First-principles data

Formula, System, Functional, Remark, Result
Si(001)-supported HfO2/SiO2 containing Al dopants, model's 24 O atoms bonded to two Si in the amorphous SiO2 on the channel's lower face in a stack, PBEsol on HSE06 geometries, atoms' shifts narrowly missed their lab check; one small model of the interface; includes this model's interface dipole, "average initial-state O 1s XPS shift from the mean binding energy inside the amorphous SiO2 on the top side of the channel 0.39 eV; lowest oxygen 1s binding-energy shift without final-state effects, measured from the mean line position inside the amorphous SiO2 on the channel's upper surface 0.07 eV; highest O 1s binding-energy shift in the initial-state approximation, referenced to the average inside the amorphous SiO2 on top of the channel 1.02 eV"
a-In–Ga–Zn–O with cation ratio In:Ga:Zn = 2:1:2, "15 O atoms (those within 4 Å of the defect) at an O vacancy holding one H (charge -1; as H on metal; the missing O was bonded to 3 In and 1 Ga; nearest metals Ga at 1.6 Å, In at 2.2 Å, In at 2.4 Å, In at 2.5 Å and Ga at 3.4 Å)", DFT (r2SCAN), "not checked against measurements; a learned potential made the glass; the structure isn't a minimum in HSE06; it may ionize in a larger cell; metals trap two of the electrons, and in HSE06 such forms are almost never as stable as charge +1; without the cell's charged background, about 0.2 eV higher per unit of positive charge", average initial-state O 1s core-level binding energy shift relative to the same atoms in the defect-free structure -0.07 eV
a-In–Ga–Zn–O with cation ratio In:Ga:Zn = 2:2:1, "12 O atoms (those within 4 Å of the defect) at interstitial H (charge -1; as H on metal; nearest metals Ga at 1.5 Å, Ga at 2.5 Å, In at 2.6 Å, In at 3.0 Å and In at 3.1 Å)", DFT (r2SCAN), "not checked against measurements; a learned potential made the glass; usually not the lowest form at this charge; includes a lasting rearrangement of the glass; without the cell's charged background, about 0.2 eV higher per unit of positive charge", average initial-state O 1s core-level binding energy shift relative to the same atoms in the defect-free structure -0.11 eV
a-In–Ga–Zn–O with cation ratio In:Ga:Zn = 3:1:2, "12 non-hydroxyl O atoms (those within 4 Å of the defect) at interstitial H (charge +1; as a hydroxyl; nearest metals Zn at 2.3 Å, Zn at 2.4 Å, In at 2.6 Å, In at 2.6 Å and In at 2.8 Å)", DFT (r2SCAN), "not checked against measurements; a learned potential made the glass; without the cell's charged background, about 0.2 eV higher per unit of positive charge", average initial-state O 1s core-level binding energy shift relative to the same atoms in the defect-free structure -0.06 eV
a-In–Ga–Zn–O with cation ratio In:Ga:Zn = 2:1:1, "13 O atoms (those within 4 Å of the defect) at an O vacancy (charge +2; the missing O was bonded to 3 In and 1 Zn; nearest metals In at 2.2 Å, In at 2.2 Å, In at 2.4 Å, Zn at 2.9 Å and In at 3.6 Å)", DFT (r2SCAN), "not checked against measurements; a learned potential made the glass; includes a lasting rearrangement of the glass; without the cell's charged background, about 0.2 eV higher per unit of positive charge", average initial-state O 1s core-level binding energy shift relative to the same atoms in the defect-free structure 0.24 eV
a-In–Ga–Zn–O with cation ratio In:Ga:Zn = 10:1:1, "9 non-hydroxyl O atoms (those within 4 Å of the defect) at interstitial H (charge +1; as a hydroxyl; nearest metals In at 2.5 Å, In at 2.6 Å, Zn at 2.8 Å, In at 3.1 Å and Ga at 3.3 Å)", DFT (r2SCAN), "not checked against measurements; a learned potential made the glass; without the cell's charged background, about 0.2 eV higher per unit of positive charge", average initial-state O 1s core-level binding energy shift relative to the same atoms in the defect-free structure 0.12 eV
a-In–Ga–Zn–O with cation ratio In:Ga:Zn = 1:3:2, "16 O atoms (those within 4 Å of the defect) at an O vacancy holding two H (charge 0; as two H on metals; the missing O was bonded to 2 In and 1 Ga; nearest metals In at 1.8 Å, Ga at 1.8 Å, In at 2.3 Å, Ga at 3.1 Å and Ga at 3.2 Å)", DFT (r2SCAN), not checked against measurements; a learned potential made the glass, average initial-state O 1s core-level binding energy shift relative to the same atoms in the defect-free structure 0.07 eV
melt-quenched amorphous InGaZnO4 (quench rate 3 K/ps), "11 O atoms (those within 4 Å of the defect) at an O vacancy (charge +2; the missing O was bonded to 2 In and 1 Ga; nearest metals In at 2.5 Å, In at 2.6 Å, Ga at 2.6 Å, Ga at 3.2 Å and Zn at 3.2 Å)", DFT (r2SCAN), "not checked against measurements; a learned potential made the glass; without the cell's charged background, about 0.2 eV higher per unit of positive charge", average initial-state O 1s core-level binding energy shift relative to the same atoms in the defect-free structure 0.09 eV
amorphous In-Ga-Zn oxide (In:Ga:Zn = 1:1:2), "9 non-hydroxyl O atoms (those within 4 Å of the defect) at interstitial H (charge -1; as a hydroxyl; nearest metals Ga at 2.4 Å, In at 2.7 Å, In at 2.8 Å, Zn at 3.0 Å and In at 3.0 Å)", DFT (r2SCAN), "not checked against measurements; a learned potential made the glass; it may ionize in a larger cell; metals trap two of the electrons, and in HSE06 such forms are almost never as stable as charge +1; includes a lasting rearrangement of the glass; without the cell's charged background, about 0.2 eV higher per unit of positive charge", average initial-state O 1s core-level binding energy shift relative to the same atoms in the defect-free structure -0.01 eV
a-In–Ga–Zn–O with cation ratio In:Ga:Zn = 5:1:6, "11 O atoms (those within 4 Å of the defect) at an O vacancy holding one H (charge +1; as H on metal; the missing O was bonded to 1 In, 1 Ga and 2 Zn; nearest metals Zn at 1.9 Å, In at 2.0 Å, Ga at 2.9 Å, Zn at 3.5 Å and Zn at 3.6 Å)", DFT (r2SCAN), "not checked against measurements; a learned potential made the glass; includes a lasting rearrangement of the glass; without the cell's charged background, about 0.2 eV higher per unit of positive charge", average initial-state O 1s core-level binding energy shift relative to the same atoms in the defect-free structure 0.05 eV
amorphous Al2O3/amorphous InGa3Zn2O8 heterostructure, model's 2 O atoms bonded to two Al and one Zn in the amorphous Al2O3 in a stack, PBEsol on HSE06 geometries, atoms' shifts narrowly missed their lab check; one small model of the interface; includes this model's interface dipole, "mean initial-state ΔBE(O 1s) relative to the a-InGa3Zn2O8 interior average -0.83 eV; lowest initial-state shift ΔE_B of the O 1s level relative to its mean in the interior of the amorphous InGa3Zn2O8 -0.95 eV; O 1s ΔBE_max (initial state, vs. a-InGa3Zn2O8 interior mean) -0.70 eV"
non-crystalline Ga-Zn oxide of metal composition Ga:Zn = 1:1, "10 non-hydroxyl O atoms (those within 4 Å of the defect) at interstitial H (charge +1; as a hydroxyl; nearest metals Zn at 2.3 Å, Zn at 2.4 Å, Zn at 2.5 Å, Zn at 2.8 Å and Zn at 3.2 Å)", DFT (r2SCAN), "not checked against measurements; a learned potential made the glass; without the cell's charged background, about 0.2 eV higher per unit of positive charge", average initial-state O 1s core-level binding energy shift relative to the same atoms in the defect-free structure 0.18 eV
a-In–Ga–Zn–O with cation ratio In:Ga:Zn = 1:3:6, "12 non-hydroxyl O atoms (those within 4 Å of the defect) at interstitial H (charge +1; as a hydroxyl; nearest metals Zn at 2.4 Å, Zn at 2.5 Å, Zn at 2.5 Å, Zn at 2.6 Å and Ga at 2.8 Å)", DFT (r2SCAN), "not checked against measurements; a learned potential made the glass; without the cell's charged background, about 0.2 eV higher per unit of positive charge", average initial-state O 1s core-level binding energy shift relative to the same atoms in the defect-free structure 0.13 eV
Al2O3/Ge(001) stack, model's 5 O atoms bonded to two Ge and one Al in the amorphous Al2O3 in a stack, PBEsol on HSE06 geometries, atoms' shifts narrowly missed their lab check; one small model of the interface, "mean initial-state ΔBE(O 1s) relative to the a-Al2O3 interior average 1.64 eV; lowest initial-state shift ΔE_B of the O 1s level relative to its mean in the interior of the amorphous Al2O3 1.29 eV; O 1s ΔBE_max (initial state, vs. a-Al2O3 interior mean) 1.94 eV"
a-In–Ga–Zn–O with cation ratio In:Ga:Zn = 5:1:3, "11 non-hydroxyl O atoms (those within 4 Å of the defect) at interstitial H (charge +1; as a hydroxyl; nearest metals In at 2.5 Å, In at 2.5 Å, In at 3.0 Å, In at 3.0 Å and In at 3.0 Å)", DFT (r2SCAN), "not checked against measurements; a learned potential made the glass; without the cell's charged background, about 0.2 eV higher per unit of positive charge", average initial-state O 1s core-level binding energy shift relative to the same atoms in the defect-free structure 0.04 eV
amorphous Al2O3 on amorphous InGaZnO4, model's 4 O atoms bonded to two Ga and one Al in the amorphous InGaZnO4 in a stack, PBEsol on HSE06 geometries, atoms' shifts narrowly missed their lab check; one small model of the interface, "mean initial-state ΔBE(O 1s) relative to the a-InGaZnO4 interior average -0.51 eV; lowest initial-state shift ΔE_B of the O 1s level relative to its mean in the interior of the amorphous InGaZnO4 -0.91 eV; O 1s ΔBE_max (initial state, vs. a-InGaZnO4 interior mean) -0.11 eV"
non-crystalline In-Ga oxide of metal composition In:Ga = 3:1, "13 O atoms (those within 4 Å of the defect) at an O vacancy (charge 0; the missing O was bonded to 3 In and 1 Ga; nearest metals Ga at 1.5 Å, In at 1.8 Å, In at 2.4 Å, In at 3.3 Å and Ga at 3.3 Å)", DFT (r2SCAN), not checked against measurements; a learned potential made the glass, average initial-state O 1s core-level binding energy shift relative to the same atoms in the defect-free structure -0.09 eV
amorphous In-Ga-Zn oxide (In:Ga:Zn = 4:2:3), "96 O atoms, defect-free, quenched sample 3", DFT (r2SCAN), not checked against measurements; a learned potential made the glass, "mean O 1s core-level binding-energy shift in the initial-state approximation for the 3 sites coordinated by 1 Ga and 2 Zn, referenced to the mean of all O sites -0.31 eV; mean O 1s core-level binding-energy shift in the initial-state approximation for the 4 sites coordinated by 2 In and 1 Ga, referenced to the mean of all O sites 0.04 eV; initial-state O 1s core-level shift (CLS) averaged over the 10 sites bonded to 2 In, 1 Ga and 1 Zn and referenced to the mean binding energy of all O sites 0.15 eV; mean O 1s core-level binding-energy shift in the initial-state approximation for the 8 sites coordinated by 2 In and 1 Zn, referenced to the mean of all O sites -0.21 eV; mean O 1s core-level binding-energy shift in the initial-state approximation for the 9 sites coordinated by 2 In and 2 Zn, referenced to the mean of all O sites -0.11 eV; average initial-state O 1s binding energy shift of the 7 atoms coordinated by 3 In, relative to the average over all O atoms -0.36 eV"
non-crystalline In-Zn oxide of metal composition In:Zn = 2:1, "12 O atoms (those within 4 Å of the defect) at an O vacancy holding one H (charge +1; as H on metal; the missing O was bonded to 4 In; nearest metals In at 2.1 Å, In at 2.2 Å, In at 2.6 Å, In at 3.0 Å and In at 3.5 Å)", DFT (r2SCAN), "not checked against measurements; a learned potential made the glass; without the cell's charged background, about 0.2 eV higher per unit of positive charge", average initial-state O 1s core-level binding energy shift relative to the same atoms in the defect-free structure 0.09 eV
amorphous In-Ga-Zn oxide (In:Ga:Zn = 1:4:1), "21 non-hydroxyl O atoms (those within 4 Å of the defect) at an O vacancy holding two H (charge +2; as one H on metal and a hydroxyl; the missing O was bonded to 1 In and 2 Ga; nearest metals Ga at 1.6 Å, Ga at 2.0 Å, In at 2.6 Å, Ga at 3.2 Å and Ga at 3.3 Å)", DFT (r2SCAN), "not checked against measurements; a learned potential made the glass; without the cell's charged background, about 0.2 eV higher per unit of positive charge", average initial-state O 1s core-level binding energy shift relative to the same atoms in the defect-free structure 0.09 eV
non-crystalline In-Zn oxide of metal composition In:Zn = 1:3, "13 O atoms (those within 4 Å of the defect) at an O vacancy (charge 0; the missing O was bonded to 1 In and 3 Zn; nearest metals In at 1.7 Å, Zn at 1.8 Å, Zn at 1.9 Å, Zn at 2.3 Å and Zn at 3.4 Å)", DFT (r2SCAN), not checked against measurements; a learned potential made the glass, average initial-state O 1s core-level binding energy shift relative to the same atoms in the defect-free structure 0.01 eV
non-crystalline In-Zn oxide of metal composition In:Zn = 1:2, "11 O atoms (those within 4 Å of the defect) at interstitial H (charge -1; as H on metal; nearest metals Zn at 1.6 Å, Zn at 1.8 Å, Zn at 2.3 Å, Zn at 3.1 Å and In at 3.3 Å)", DFT (r2SCAN), "not checked against measurements; a learned potential made the glass; usually not the lowest form at this charge; includes a lasting rearrangement of the glass; without the cell's charged background, about 0.2 eV higher per unit of positive charge", average initial-state O 1s core-level binding energy shift relative to the same atoms in the defect-free structure -0.10 eV
amorphous HfO2 between TiN(001) electrodes with 5.2 more O per nm², model's 4 O atoms bonded to two Hf in the amorphous HfO2 in a stack, PBEsol on r2SCAN geometries, "atoms' shifts narrowly missed their lab check; one small model of the interface; the stack has a lower, rebuilt form; the shift's zero is unsure by a few tenths of an eV", "average initial-state O 1s chemical shift referenced to the mean peak position in amorphous HfO2 between 3 and 5.5 Å from the metal -0.52 eV; lowest O 1s binding energy shift in the initial-state approximation, relative to the average binding energy in amorphous HfO2 at 3–5.5 Å from the metal -0.71 eV; highest initial-state O 1s chemical shift referenced to the mean peak position in amorphous HfO2 between 3 and 5.5 Å from the metal -0.42 eV"
amorphous SiO2 film on a β-Ga2O3(010) substrate, model's 22 O atoms bonded to four Ga in the β-Ga2O3 in a stack, PBEsol on HSE06 geometries, atoms' shifts narrowly missed their lab check; one small model of the interface, mean initial-state O 1s binding-energy shift (relative to the mean line inside the β-Ga2O3) 0.22 eV; lowest initial-state O 1s binding-energy shift (relative to the mean line inside the β-Ga2O3) -0.09 eV; highest initial-state O 1s binding-energy shift (relative to the mean line inside the β-Ga2O3) 0.63 eV
a-In–Ga–Zn–O with cation ratio In:Ga:Zn = 1:2:1, "11 non-hydroxyl O atoms (those within 4 Å of the defect) at interstitial H (charge -1; as a hydroxyl; nearest metals Ga at 2.5 Å, Ga at 2.6 Å, Zn at 2.6 Å, In at 2.8 Å and Ga at 2.8 Å)", DFT (r2SCAN), "not checked against measurements; a learned potential made the glass; it may ionize in a larger cell; metals trap two of the electrons, and in HSE06 such forms are almost never as stable as charge +1; without the cell's charged background, about 0.2 eV higher per unit of positive charge", average initial-state O 1s core-level binding energy shift relative to the same atoms in the defect-free structure -0.07 eV
non-crystalline In-Ga oxide of metal composition In:Ga = 1:1, "14 non-hydroxyl O atoms (those within 4 Å of the defect) at interstitial H (charge -1; as a hydroxyl; nearest metals In at 2.7 Å, In at 2.7 Å, Ga at 2.9 Å, In at 3.0 Å and In at 3.0 Å)", DFT (r2SCAN), "not checked against measurements; a learned potential made the glass; metals trap two of the electrons, and in HSE06 such forms are almost never as stable as charge +1; without the cell's charged background, about 0.2 eV higher per unit of positive charge", average initial-state O 1s core-level binding energy shift relative to the same atoms in the defect-free structure -0.08 eV
non-crystalline Ga2O3, "22 non-hydroxyl O atoms (those within 4 Å of the defect) at an O vacancy holding two H (charge +2; as one H on metal and a hydroxyl; the missing O was bonded to 4 Ga; nearest metals Ga at 1.8 Å, Ga at 2.1 Å, Ga at 2.2 Å, Ga at 2.4 Å and Ga at 3.3 Å)", DFT (r2SCAN), "not checked against measurements; a learned potential made the glass; without the cell's charged background, about 0.2 eV higher per unit of positive charge", average initial-state O 1s core-level binding energy shift relative to the same atoms in the defect-free structure 0.26 eV
non-crystalline Ga-Zn oxide of metal composition Ga:Zn = 2:1, "13 O atoms (those within 4 Å of the defect) at an O vacancy (charge +2; the missing O was bonded to 3 Ga; nearest metals Ga at 2.0 Å, Ga at 2.2 Å, Ga at 2.4 Å, Zn at 3.1 Å and Ga at 3.1 Å)", DFT (r2SCAN), "not checked against measurements; a learned potential made the glass; without the cell's charged background, about 0.2 eV higher per unit of positive charge", average initial-state O 1s core-level binding energy shift relative to the same atoms in the defect-free structure 0.44 eV
a-SiO2 on monolayer MoS2, model's 8 O atoms bonded to one H and one Si in the amorphous SiO2 in a stack, PBEsol on HSE06+D3(BJ) geometries, atoms' shifts narrowly missed their lab check; one small model of the interface, "mean initial-state ΔBE(O 1s) relative to the a-SiO2 interior average -0.12 eV; lowest initial-state shift ΔE_B of the O 1s level relative to its mean in the interior of the amorphous SiO2 -0.40 eV; O 1s ΔBE_max (initial state, vs. a-SiO2 interior mean) 0.46 eV"
a-In–Ga–Zn–O with cation ratio In:Ga:Zn = 4:1:1, "13 non-hydroxyl O atoms (those within 4 Å of the defect) at interstitial H (charge +1; as a hydroxyl; nearest metals Zn at 2.2 Å, Zn at 2.3 Å, In at 2.7 Å, In at 2.7 Å and In at 2.8 Å)", DFT (r2SCAN), "not checked against measurements; a learned potential made the glass; includes a lasting rearrangement of the glass; without the cell's charged background, about 0.2 eV higher per unit of positive charge", average initial-state O 1s core-level binding energy shift relative to the same atoms in the defect-free structure 0.11 eV
"HfO2-covered, indium-terminated InP(001)", model's 19 O atoms bonded to four Hf in the amorphous HfO2 in a stack, PBEsol on HSE06 geometries, atoms' shifts narrowly missed their lab check; one small model of the interface, "mean initial-state ΔBE(O 1s) relative to the a-HfO2 interior average 0.25 eV; lowest initial-state shift ΔE_B of the O 1s level relative to its mean in the interior of the amorphous HfO2 -0.46 eV; O 1s ΔBE_max (initial state, vs. a-HfO2 interior mean) 0.68 eV"
amorphous Al2O3 layer between (001)-oriented TaN electrodes with an additional 4.8 oxygen atoms per square nanometre, model's 3 O atoms bonded to two Al in the amorphous Al2O3 in a stack, PBEsol on r2SCAN geometries, "atoms' shifts narrowly missed their lab check; one small model of the interface; the stack has a lower, rebuilt form; the shift's zero is unsure by a few tenths of an eV", "average initial-state O 1s chemical shift referenced to the mean peak position in amorphous Al2O3 between 3 and 5.5 Å from the metal -1.22 eV; lowest O 1s binding energy shift in the initial-state approximation, relative to the average binding energy in amorphous Al2O3 at 3–5.5 Å from the metal -1.36 eV; highest initial-state O 1s chemical shift referenced to the mean peak position in amorphous Al2O3 between 3 and 5.5 Å from the metal -1.04 eV"